Task: estimate the one-shot HSE06 on r²SCAN+rVV10 orbitals and geometries result for an isolated Al$_{2}$O$_{3}$(100) slab of 6 cation layers built from the θ phase (C2/m) (hkl for a 11.8 × 2.9 × 5.6 Å cell, 2×1 in-plane cell, +1 H$_{2}$O per face per 33 Å²) (remark: the same calculation in r2SCAN+rVV10 missed its lab check).
Answer: surface energy (mean of both faces, relative to the crystal and free H2O at 0 K) 0.41 J/m2 and energy change from the bare film (per H2O taken up, negative if favorable) -0.541 eV